DFT results

[RPBE+SOC] zirconium (Zr), slab cut parallel to the (10-11) plane, thickness ≈ 10 Å: DOS within ~0.2 eV of E_F = 1.513 states/eV per atom